Formula, Symmetry, System, Functional, Remark, Result
Sn4PdNiOs2Ta4, I-4, +3% biaxial strain parallel to (001), r²SCAN, doubtful, hole effective mass (harmonic mean over directions) 0.457 m_e
Al7PAs6, R3m, "(0001)-plane biaxial strain: +2%, cell clamped out of plane", r²SCAN, -, hole effective mass (harmonic mean over directions) 0.296 m_e; strain energy 10.10 meV/atom; mean in-plane normal stress in the tension-positive convention 3.530 GPa
KH2PO3S, Cm, +3% biaxial strain in the (001) plane, LAK, -, hole effective mass (harmonic mean over directions) 5.985 m_e; strain energy 4.666 meV/atom; mean in-plane normal stress in the tension-positive convention 2.014 GPa
CHN5O3, Cc, -1.6% uniaxial strain along [001], HSE06+D3, doubtful, hole effective mass (harmonic mean over directions) 4.669 m_e
CdZn2Ca3S3Se3, Cm, -, r²SCAN, -, hole effective mass (harmonic mean over directions) 0.541 m_e
C6H14P4O4Te2, P-1, +2.4% biaxial strain in the (001) plane, TASK, doubtful, hole effective mass (harmonic mean over directions) 2.991 m_e
Au2RbPSe4, I222, +1.5% biaxial strain parallel to (001), MVS, -, hole effective mass (harmonic mean over directions) 0.696 m_e
GeBiTe3, R-3, -, r2SCAN+D3(BJ), -, hole effective mass (harmonic mean over directions) 0.500 m_e
MgCdC2N4, R-3m, -, WC, -, hole effective mass (harmonic mean over directions) 1.230 m_e
MgCd2Te3, Cc, -0.5% uniaxial strain along [010], r²SCAN, -, hole effective mass (harmonic mean over directions) 0.302 m_e; strain energy 0.136 meV/atom; uniaxial stress (tension positive) -0.199 GPa
Pb2BaTe3, P-3m1, +0.5% biaxial strain parallel to (0001), PBEsol, -, hole effective mass (harmonic mean over directions) 0.266 m_e; median photon energy of the optical transitions 2.778 eV; strain energy 0.246 meV/atom; mean in-plane normal stress in the tension-positive convention 0.244 GPa
C3ClN, P2_1/m, under 3 GPa pressure, rev-vdW-DF2, -, hole effective mass (harmonic mean over directions) 1.075 m_e
TiCdBaSe4, P2_1/m, -, PBEsol, -, hole effective mass (harmonic mean over directions) 0.920 m_e
hexagonal La2O3, P-3m1, applied [1-100]–[0001] shear of +1.5%, optB88-vdW, doubtful, hole effective mass (harmonic mean over directions) 1.673 m_e
Pb4CdS4Se, R3m, -, PBEsol, -, hole effective mass (harmonic mean over directions) 0.193 m_e
Cu2SiSe3, Cmc21, -, r²SCAN, -, hole effective mass (harmonic mean over directions) 0.668 m_e; median photon energy of the optical transitions 4.100 eV
CSe2, P4_2/mnm, under 4 GPa pressure, r²SCAN, doubtful, hole effective mass (harmonic mean over directions) 0.523 m_e
NiLi2Br5, Cm, "(010)-plane biaxial strain: +1.6%, cell clamped out of plane", PBEsol, doubtful: the gap is so narrow that the bands may be inverted, hole effective mass (harmonic mean over directions) 0.303 m_e
HgCd4Te5, R3m, -, LDA, doubtful: the gap is so narrow that the bands may be inverted, hole effective mass (harmonic mean over directions) 0.070 m_e
BiBa2Sb3S8, Cm, -, r2SCAN+D3(BJ), -, hole effective mass (harmonic mean over directions) 1.000 m_e
CaSrS2O8, R-3, "ε_[0001] = -0.8%, uniaxial", MVS, -, hole effective mass (harmonic mean over directions) 2.950 m_e
HgCd2Mg2Te5, Cm, -, PBEsol, -, hole effective mass (harmonic mean over directions) 0.225 m_e
C5H3Cl2HgI2P, C2/c, -, rVV10, -, hole effective mass (harmonic mean over directions) 0.758 m_e
CrW3O12, Cm, under 15 GPa pressure, PBEsol, doubtful, hole effective mass (harmonic mean over directions) 1.565 m_e